hafnium oxysulfide (HfOS) in P213, hafnium-site vacancy, in the growth that favours it most
functional: r2SCAN with HSE06 band edges
remark: further charges may be stable
charge-state +2 formation energy (E_F at the VB maximum): 2.39 eV
charge-state 0 formation energy (E_F at the VB maximum): 5.38 eV
charge-state -2 formation energy (E_F at the VB maximum): 9.07 eV
charge-state -3 formation energy (E_F at the VB maximum): 10.06 eV
charge-state -4 formation energy (E_F at the VB maximum): 12.00 eV

BaCuBi in P63/mmc, (0001) surface, half a layer of Ba termination above CuBi
functional: r2SCAN+rVV10
outward displacement of the outermost Ba atoms relative to the slab centre: -0.39 Å

BaH2TeO2F4 in Pmn21, (010) surface, 2 O termination above 2 H, from the bulk band edges
functional: DFT (r2SCAN)
ionization potential: 7.19 eV

CsCl-type RhBe, (111) surface, half a layer of Rh termination above Be
functional: DFT (r2SCAN)
work function: 4.41 eV

Ge4Se3S in Pmn21, (110) surface, GeS termination above GeSe
functional: DFT (r2SCAN)
half the trace of the surface stress tensor (tensile positive): 0.4 N/m

Sr3B6O11F2 in P21, substitutional lanthanum on the strontium site, site 2a at 0.45 0.16 0.95, in the growth that favours it most
functional: r2SCAN with HSE06 band edges
energy of defect formation with the Fermi level at the gap centre: -0.23 eV

delafossite copper tantalum nitride in R-3m, (01-18) surface, N termination above CuTa, from the bulk band edges
functional: hybrid DFT (HSE06)
ionization potential: 5.62 eV

zinc-blende magnesium selenide in F-43m, substitutional lithium on the magnesium site
functional: r2SCAN+rVV10 with HSE06 band edges
remark: further charges may be stable
number of unpaired spins in charge state 0: 1
number of unpaired spins in charge state -1: 0.00

LaYMn4Ge4 in P4/mmm, (100) surface, YMn2Ge2 termination above LaMn2Ge2
functional: DFT (r2SCAN)
work function: 4.17 eV

Cs3AsSe4 in Pnma, (011) surface, half a layer of Se termination above Se, from the bulk band edges
functional: hybrid DFT (HSE06)
E_vac − E_CBM: 3.04 eV

spinel MgRh2O4, (100) surface, half a layer of Mg termination above 2 O
functional: DFT (r2SCAN)
surface energy per unit area: 1.62 J/m^2

Th2NiB10 in Pbam, (100) surface, half a layer of ThB2 termination above B
functional: DFT (r2SCAN)
work function: 4.37 eV

AgI3O8 in Pnc2, interstitial hydrogen atom, in equilibrium with the phases into which the crystal would decompose
functional: r2SCAN with HSE06 band edges
charge-state +1 formation energy (E_F at the VB maximum): -0.60 eV
charge-state 0 formation energy (E_F at the VB maximum): 2.02 eV
charge-state -1 formation energy (E_F at the VB maximum): 3.44 eV

CsBa2Cr2F11 in I4/mmm, (001) surface, CsF termination above Cr, from the bulk band edges
functional: r2SCAN+U
ionization potential: 5.74 eV

Sc7AsS5 in Cmcm, (001) surface, half a layer of Sc termination above S and, on the other side, half a layer of Sc termination above S and Sc
functional: DFT (r2SCAN)
mean surface energy γ: 1.15 J/m^2
mean direction-averaged surface stress (tensile positive): 0.2 N/m

Mg2NiRh5B2 in P4/mbm, single cobalt impurity atom
functional: DFT (r2SCAN)
remark: it replaces Ni
E_sol at the solubility limit: -0.11 eV
relaxation volume ΔV_rel: 1.1 Å³ per solute atom
impurity moment μ_imp: 2.3 μ_B